formula; symmetry; system; theory; remark; result
amorphous indium-gallium oxide (3:1 In:Ga); -; "O atom (bonded to 3 In and 1 Ga; 2.66 Å from the defect) at interstitial H (charge +1; as a hydroxyl; nearest metals Ga at 2.2 Å, In at 2.6 Å, In at 2.6 Å, In at 2.7 Å and In at 2.7 Å)"; r2SCAN; "not checked against measurements; a learned potential made the glass; without the cell's charged background, about 0.2 eV higher per unit of positive charge; with the core hole its sign may differ"; "ΔE_B(O 1s, initial state) with respect to the pristine-film O average 0.43 eV; initial-state ΔBE(O 1s) vs. the same atom without the defect 0.13 eV"
cubic (zinc-blende) ZnS(110) with one H₂S per top Zn, 1/3 dissociated as SH + H; -; etch step *Zn + *SH + HF(g) + H2O(g) → *Zn-F + H2O(g) + H2S(g) (HF turning SH into H2S, with H2O as the proton's relay), 1.22 nm² supercell; r2SCAN+rVV10; the reference surface relaxed to a lower form; "Bader charge of the reacting S at the TS -0.34 e; Bader charge of the reacting F at the TS -0.80 e; Bader charge of the reacting O at the TS -1.21 e"
clean β-Ga₂O₃(010) slab; -; N atom (bonded to O of the surface) of reacted NF3 (split into NO (with O from the slab, with no bond to the surface) and 3 × F (on Ga)), adsorption density 0.73 nm⁻²; HSE06 ΔSCF on r2SCAN+rVV10 geometries; "its lab check passed, but had no case like this; the surface is metastable, as it has a lower form; other products may be lower; less sure, as electrons probably drifted into a level that the hole pulls down; functionals disagree widely"; binding energy E_b of the nitrogen 1s level with respect to the vacuum level of the surface without adsorbates (calibrated to one measured line) 410.39 eV
HCOOH adsorbed on Ru(0001) precovered with 1.3 hfac per nm²; -; 1.59 nm² cell, hfac: hexafluoroacetylacetonate; rev-vdW-DF2; "this method missed its lab check on clean surfaces; an adsorbed state may be short-lived; the clean surface's cell may differ in width"; change in adsorption energy relative to the clean surface (positive = weaker binding) -0.30 eV
bixbyite diindium trioxide; -; F–Zn defect pair (F_{O}–Zn_{In}), charge +1, spin 1/2, on the In site with 6 O at a mean 2.19 Å, about C1 symmetry, nucleus: In with 6 O at 2.12 to 2.26 Å, 3.86 Å from the atom with the most spin; HSE06; the isotropic part lacks core polarization; "principal ¹¹⁵In hyperfine coupling constant of smallest magnitude -62.4 MHz; principal ¹¹⁵In hyperfine coupling constant of intermediate magnitude -63.2 MHz; ¹¹⁵In hyperfine A-tensor eigenvalue with the largest absolute value -65.3 MHz"
the gas-phase insertion SiBr4 + SiHCl → SiHBrClSiBr3; -; -; transition-state theory with Eckart tunneling on ωB97M-V//ωB97X-D3(BJ); "this method missed its lab check on rates; may be far slower at low pressure"; "high-pressure-limit log₁₀(reaction efficiency per collision) at 100 °C -6.4; high-pressure-limit log₁₀(reaction efficiency per collision) at 200 °C -6.1; high-pressure-limit log₁₀(reaction efficiency per collision) at 300 °C -5.9; high-pressure-limit log₁₀(reaction efficiency per collision) at 400 °C -5.7"
a-InGaZnO₄ (cooling rate 3 K/ps); -; "O atom (bonded to 1 In, 1 Ga and 1 Zn; to 2 In and 1 Ga without the defect; 1.65 Å from the defect) at an O vacancy (charge +2; the missing O was bonded to 2 In and 2 Zn; nearest metals Zn at 2.1 Å, In at 2.2 Å, In at 2.3 Å, Zn at 2.5 Å and Ga at 2.7 Å)"; HSE06 on r2SCAN geometries; "such values missed their lab check; a learned potential made the glass; includes a lasting rearrangement of the glass"; nuclear quadrupole coupling constant C_Q of ¹⁷O 5.92 MHz
Si(100)-2×1 saturated with one OH and one H per dimer (OH groups aligned on one side of the row); -; "band of the C-C stretch of CH3 bonded to C (mixed with the N-C stretch of CH2 bonded to C and N; the lower in wavenumber of 2 such; one mode per cell) at the reacting site after the step O-H* + Hf(NEtMe)4 → O-Hf(NEtMe)3* + HNEtMe, 1.2 nm² surface cell"; PBEsol; "not checked against measurements; the product may have lower forms; rough, from few k-points"; in-plane infrared intensity I_x + I_y per cell 72 km/mol
amorphous indium-zinc oxide (1:5 In:Zn); -; "Zn atom (bonded to 4 O; 2.72 Å from the defect) at an O vacancy (charge 0; the missing O was bonded to 2 In and 2 Zn; nearest metals In at 1.2 Å, Zn at 2.0 Å, In at 2.5 Å, Zn at 2.7 Å and Zn at 3.6 Å)"; LAK on r2SCAN geometries; "such values missed their lab check; a learned potential made the glass"; nuclear quadrupole coupling constant C_Q of ⁶⁷Zn -23.7 MHz
shorted FeCAP made of (001)-oriented Pca21 ZrO₂ and Al(111) electrodes; -; t_FE = 8 cation layers, Al (fcc) strained to the FE, abrupt interfaces, single domain, P referenced to Fm-3m fluorite; LDA on r2SCAN+rVV10 geometries; "not checked against measurements; the electrode is strained by up to 6.5%"; out-of-plane electric field in the film (negative when opposite to the polarization) 1.4 MV/cm
extra Y atom in PSG with P:Si = 1:8; -; E_F = E_g/2 above the VBM; DD-PBE0 on r2SCAN geometries; "not checked against measurements; the glass is a bond-switching model"; minimum-energy charge state q 1 e
monoclinic HfO2; P21/c; Ca on Hf's site next to S on O's site, charge -2, on the O site with 3 Hf at 2.04 to 2.14 Å, atom: S with 4 Hf at 2.37 to 3.13 Å, 8 O at 2.66 to 3.04 Å and 1 Ca at 2.70 Å, part of the defect; r2SCAN ΔSCF; such values missed their lab check, which had only other elements; "S 2p core-level binding energy shift relative to substitutional S on the O site in charge state 0 -0.64 eV; S 2p initial-state CLS vs. S_O (q = 0) -0.63 eV; final-state contribution to the S 2p core-level shift relative to S on the O site in charge state 0 -0.01 eV"
aluminium nitride (AlN); -; Pd atom occupying an Al lattice site, charge -2, spin 1/2, about Cs symmetry, nucleus: Al with 4 N at 1.89 Å, 5.04 Å from the atom with the most spin; HSE06; the isotropic part lacks core polarization; "aluminum-27 A-tensor principal value closest to zero 9.18 MHz; aluminum-27 A-tensor principal value ranked second by magnitude 9.19 MHz; ²⁷Al principal hyperfine constant A_ii (largest in magnitude) 12.2 MHz"
nickel (Ni); Fm3̄m, #225; substrate-free layer, 0.49 nm thick, parallel to the (110) plane, 4-layer slab at 300 K, current in the [11̄0] direction; RPBE on rescaled PBEsol geometries; not checked against measurements; "ballistic conductance per unit width for a Fermi level shift of -0.2 eV 10.3 G₀/nm; ballistic conductance per unit width for a Fermi level shift of -0.1 eV 9.91 G₀/nm; ballistic conductance per unit width for a Fermi level shift of +0.1 eV 10.4 G₀/nm; ballistic conductance per unit width for a Fermi level shift of +0.2 eV 11.4 G₀/nm"
4H-carborundum; -; P atom occupying a C lattice site neighboring a vanadium atom occupying a Si lattice site, lowest-energy configuration for each charge state; DD-r2SCAN; not checked against measurements; "Ω_rel at q = 0 15.3 Å3; dE_f/dε for biaxial strain in the (001) plane, tension positive, q = 0 -515 meV/%; strain derivative of the defect formation energy under uniaxial tension along [100], charge state 0 -205 meV/%"
a 5-atom Mn cluster on Mo(110); -; lowest flat-lying form; r2SCAN+rVV10; -; "d_min(Mn-Mn) in the cluster 2.75 Å; min. distance to a surface molybdenum atom 2.56 Å; q_B(cluster) 0.76 e; net spin magnetisation of the cluster by Hirshfeld partitioning 4.5 μ_B; adhesion energy relative to the free cluster frozen in its supported geometry (positive = bound) 13.47 eV"
boron nitride (BN); -; N primary knock-on atom (PKA), h-BN structure, bonded to 3 B, 192-atom cell, 0 K, r2SCAN+rVV10 lattice parameters, PKA direction [0.16 -1 0.84 0.47] in four-index notation, 60° off-bond, 1.0 Å impact parameter on the N atom 4.2 Å ahead; r2SCAN molecular dynamics; "not checked against measurements; from the kinematics of one head-on collision with a free atom"; "E_min of H ions to transfer E_d (any surviving defect) 94.6 eV; E_min of He ions to transfer E_d (any surviving defect) 34.3 eV; E_min of B ions to transfer E_d (any surviving defect) 24.1 eV; E_min of F ions to transfer E_d (any surviving defect) 24.3 eV; E_min of Ar ions to transfer E_d (any surviving defect) 30.8 eV; E_min of As ions to transfer E_d (any surviving defect) 44.6 eV"
elementary step SiH₂I₂* → SiHI₂* + H* on NiSi(111) (Ni/Si termination, I precoverage 5.2 nm⁻²); -; supercell area of 1.16 nm²; harmonic transition-state theory on RPBE//rev-vdW-DF2; "the layer rearranges into a higher form than its reference, and a lower one may exist; an adsorbed state may be short-lived"; log10 of the backward rate constant in site⁻¹ s⁻¹ at 300 °C and unit coverages 8.3
loss of one H atom from adsorbed H₂O to the Ir(111) surface, leaving OH* and H*, at a CH₂CHCH₂ precoverage of 2.9 per nm²; -; supercell area of 1.03 nm²; harmonic transition-state theory on RPBE//rev-vdW-DF2; any barrier to entering the layer is left out; log10 of the reactive sticking coefficient at 300 °C, neglecting site blocking by the layer -11.1
tantalum(IV) carbide (TaC); Fm3̄m, #225; P bound to the C vacancy, P adjacent to 6 Ta; r2SCAN+rVV10 on rescaled r2SCAN geometries; "not checked against measurements; the small cell strains the interstitial, raising its energy"; "interstitial P–vacancy binding energy without zero-point correction (positive = attractive) 5.61 eV; vacancy trap binding energy for the phosphorus interstitial (attraction positive, r2SCAN ZPVE included) 5.61 eV"
the gas-phase protolysis TaH3Cp2 + HCOOH → TaH3(HCOO)Cp + CpH; -; -; ωB97X-D3(BJ); -; "ΔS of reaction at 1 bar and 298 K 33.0 J/(mol K); reaction zero-point energy change ΔE_ZPE -7.1 kJ/mol"
diffusive transport of magnesium in the bulk of aluminum; -; -; r2SCAN; this method missed its lab check; Q (formation + migration) 1.44 eV
zero-bias junction of w-Al₀.₆₇Sc₀.₃₃N(0001) with Ti-terminated TiN(111) on both sides; -; 8 cation planes thick, ordered alloy with zigzag chains of the rarer cation, rock-salt TiN strained to fit the film, abrupt single-domain model, polarized from bottom to top, with one added N atom in the layer of cation plane 5 from the bottom, one per 55 Å², neutral cell, planes counted from the interface that the polarization points away from; r2SCAN+rVV10; "not checked against measurements; the electrode is strained by up to 5.6%"; "layer-resolved out-of-plane cation–anion polar shift (cation layer 7) 0.47 Å; layer-resolved out-of-plane cation–anion polar shift (cation layer 8) 0.51 Å"
ordered Mg₀.₅Zn₀.₅Se; P4̄m2, #115; P atom occupying a Zn lattice site, alloy with an ordered atomic arrangement; r2SCAN+rVV10 with HSE06 band edges; -; "zero-phonon transition energy for hole capture by the q = 0 defect 1.68 eV; lattice relaxation energy for hole capture by the 0 charge state 0.94 eV; mean phonon energy of the q → q + 1 hole-capture transition with q = 0 13 meV; HR factor S, lower limit (h⁺ capture, charge state 0) 71.6; classical activation barrier to radiationless hole capture at a centre of charge 0 0.15 eV; emission linewidth at 300 K for hole capture by the 0 charge state 0.52 eV"
ligand redistribution InCl₃(g) + BBr₃(g) → InBrCl₂(g) + BBr₂Cl(g); -; -; ωB97M-V//ωB97X-D3(BJ); -; "κ_Eckart (highest TS, 100 °C) 1; κ_Eckart (highest TS, 200 °C) 1; κ_Eckart (highest TS, 300 °C) 1; κ_Eckart (highest TS, 400 °C) 1"
SiF₄ on clean Ta(110); -; 0.81 intact molecules per nm²; rev-vdW-DF2; "the same calculation in r2SCAN+rVV10 missed its lab check; at best metastable, as a reacted form is lower in r2SCAN+rVV10"; adsorption energy E_ads (negative = exothermic) -0.66 eV
a free-standing (001) film of 6 cation layers cut from monoclinic (P21/c) ZrO2; -; 2×1 cell, bare, doped with 2 Sm for Zr and 1 O vacancy per 54 Å² cell, dopants in the outermost cation layer; r2SCAN+rVV10; "not checked against measurements; the k-mesh can miss a band edge; 4f levels left out"; "E_vac − E_VBM at the surface closest to the dopants 6.52 eV; energy from the valence band maximum to the vacuum level at the far face 7.89 eV; electron affinity (EA) at the face closest to the dopants 2.66 eV; χ (surface far from the dopants) 4.03 eV; calculated bandgap (counting any surface states) 3.86 eV"
CH₃CH₂CH₂CH₃(ads) → CH₃CH₂CH₂CH₂(ads) + H(ads) on Al/Cu-terminated θ-CuAl₂(101); -; -; harmonic transition-state theory on optB88-vdW//rev-vdW-DF2; the same calculation in rev-vdW-DF2 missed its lab check on barriers; "decadic logarithm of the forward rate coefficient in s⁻¹ at 200 °C -4.3; decadic logarithm of the forward rate coefficient in s⁻¹ at 300 °C -1.6; decadic logarithm of the forward rate coefficient in s⁻¹ at 400 °C 0.4; log10 of the backward rate constant in site⁻¹ s⁻¹ at 300 °C and unit coverages 0.3; log10 γ at 300 °C, γ = reaction probability per gas-surface collision -13.4"
gaseous Y(MeCp)2; -; name: bis(methylcyclopentadienyl)yttrium; G0W0@ωB97X-D3(BJ)//ωB97X-D3(BJ); not checked against measurements; "binding energy of occupied level 13, counted from the highest, with levels of like energy grouped 17.5 eV; binding energy of occupied level 14, counted from the highest, with levels of like energy grouped 17.9 eV; binding energy of occupied level 15, counted from the highest, with levels of like energy grouped 21.2 eV; binding energy of occupied level 16, counted from the highest, with levels of like energy grouped 22.2 eV; binding energy of occupied level 17, counted from the highest, with levels of like energy grouped 23.7 eV; binding energy of occupied level 18, counted from the highest, with levels of like energy grouped 26.5 eV"
amorphous indium-gallium oxide (1:1 In:Ga); -; "Ga atom (bonded to 4 O; 3.45 Å from the defect) at an O vacancy (charge +2; the missing O was bonded to 1 In and 2 Ga; nearest metals In at 2.4 Å, Ga at 2.9 Å, In at 3.3 Å, Ga at 3.4 Å and Ga at 3.5 Å)"; r2SCAN; "not checked against measurements; a learned potential made the glass; includes a lasting rearrangement of the glass; without the cell's charged background, about 0.2 eV higher per unit of positive charge; with the core hole its sign may differ"; "ΔE_B(Ga 1s, initial state) with respect to the pristine-film Ga average 0.10 eV; initial-state ΔBE(Ga 1s) vs. the same atom without the defect 0.01 eV"
hydroxylated wurtzite ZnO(0001) (5.6 bridging OH per nm²) with adsorbed XeF₂; -; 0.92 intact molecules per nm²; RPBE-D3//r2SCAN+rVV10; "not checked against measurements; the slab has an unscreened polarization field; at best metastable, as a reacted form is lower in r2SCAN+rVV10"; adsorption energy E_ads (negative = exothermic) -0.42 eV
monoclinic ZrO2; P21/c; Cl on O's site next to Si on Zr's site, charge 0, spin 1/2, on the O site with 3 Zr at a mean 2.09 Å, about C1 symmetry, nucleus: Zr with 7 O at 2.05 to 2.32 Å, 5.65 Å from the atom with the most spin; DD-PBE0 on HSE06 geometries; this charge is never the stable one; atomic spin population (Voronoi partitioning) 0.008 electrons